Calculated properties

PbSiC2 (P3m1), neutral Li interstitial, 36-atom cell
functional: PBEsol
largest shift of a host atom: 0.109 Å

In3La (#221), neutral H at an interstitial site, supercell of 32 atoms
functional: PBE
largest shift of a host atom: 0.185 Å

wurtzite GaN, neutral native N interstitial, supercell of 36 atoms
functional: PBEsol
largest shift of a host atom: 0.761 Å

ReWO6 (#123), neutral Cu at an interstitial site, supercell of 32 atoms
functional: PBE
largest shift of a host atom: 0.034 Å

NaOH (#57), neutral Li at an interstitial site, supercell of 24 atoms
functional: PBEsol
largest shift of a host atom: 1.415 Å

Zn6SSe4Te (#156), neutral native Zn interstitial, supercell of 36 atoms
functional: PBEsol
largest shift of a host atom: 0.158 Å

GeSiCSn (#156), neutral Sn antisite on the Si site, supercell of 36 atoms
functional: PBEsol
largest shift of a host atom: 0.203 Å

R8 Si (#148), neutral C at an interstitial site, supercell of 32 atoms
functional: PBE
largest shift of a host atom: 0.428 Å

AlNi (#166), neutral C at an interstitial site, supercell of 32 atoms
functional: PBE
largest shift of a host atom: 0.106 Å

B2 CsCl, neutral F at an interstitial site, supercell of 32 atoms
functional: PBEsol
largest shift of a host atom: 0.413 Å

Ga3PAsSb (#156), neutral Cu at an interstitial site, supercell of 24 atoms
functional: PBEsol
largest shift of a host atom: 0.414 Å

In5GaP6 (P3m1), neutral In interstitial, 36-atom cell
functional: PBEsol
largest shift of a host atom: 2.687 Å

SnSi7C8 (#6), neutral H at an interstitial site, supercell of 32 atoms
functional: PBE
largest shift of a host atom: 0.192 Å

Ga2InAs3 (#1), neutral native Ga interstitial, supercell of 24 atoms
functional: r2SCAN
largest shift of a host atom: 0.130 Å

NbTiBa2O6 (#123), neutral native Ba interstitial, supercell of 30 atoms
functional: PBEsol
largest shift of a host atom: 0.536 Å

SnSi2Ge3 (#8), neutral native Sn interstitial, supercell of 36 atoms
functional: PBE
largest shift of a host atom: 2.541 Å